Calculated properties

Zn3Co2Al4O12 in C2/m was studied in r²SCAN+U, where its ΔE(VB1–VB2) equals 0.00 eV.